{"compound": "Ba3P4", "space_group": "Cc, No. 9", "system": "neutral Ba vacancy defect (site 2 of 2), 28-atom supercell", "method": "r²SCAN", "total spin magnetic moment of the cell [Bohr magnetons]": 1.923, "largest atomic spin magnetic moment [Bohr magnetons]": 0.079}
{"compound": "MgZnGe2O6", "space_group": "R3, No. 146", "system": "N dopant on an O site (3-fold site), 1 out of 24", "method": "r²SCAN", "total spin magnetic moment of the cell [Bohr magnetons]": 1, "largest atomic spin magnetic moment [Bohr magnetons]": 0.603}
{"compound": "spinel Co3O4", "system": "C dopant on an O site, C doping level: 6.25%", "method": "GGA-PBE", "remark": "doubtful: the cells may be in different spin or electronic states, so their differences needn't come from the stated change", "total spin magnetic moment of the cell [Bohr magnetons]": 11.98, "largest atomic spin magnetic moment [Bohr magnetons]": 2.390}
{"compound": "CoCr2O4 spinel", "system": "neutral Cr vacancy defect, 28-atom supercell", "method": "GGA-PBEsol", "total spin magnetic moment of the cell [Bohr magnetons]": 29.99, "largest atomic spin magnetic moment [Bohr magnetons]": 2.797}
{"compound": "MgTa2O6", "space_group": "P42/mnm", "system": "Mo substituting for Ta, 1 in 8", "method": "DFT-LDA", "total spin magnetic moment of the cell [Bohr magnetons]": 1, "largest atomic spin magnetic moment [Bohr magnetons]": 0.487}
{"compound": "BiSbS3", "system": "Sn dopant on a Bi site in a sheet, 1 out of 4", "method": "vdW-DF-cx", "remark": "doubtful: the moment doesn't fit the electron count, so bands are partly filled on this k-mesh", "total spin magnetic moment of the cell [Bohr magnetons]": 0.768, "largest atomic spin magnetic moment [Bohr magnetons]": 0.164}
{"compound": "sinoite (Si2N2O)", "system": "neutral N vacancy defect, 30-atom supercell", "method": "GGA-PBEsol", "total spin magnetic moment of the cell [Bohr magnetons]": 1, "largest atomic spin magnetic moment [Bohr magnetons]": 0.166}
{"compound": "Al2AsSb", "space_group": "P-4m2", "system": "neutral Al vacancy (next to 4 As), 32-atom cell", "method": "GGA-PBE", "remark": "doubtful", "total spin magnetic moment of the cell [Bohr magnetons]": 0.200, "largest atomic spin magnetic moment [Bohr magnetons]": 0.018}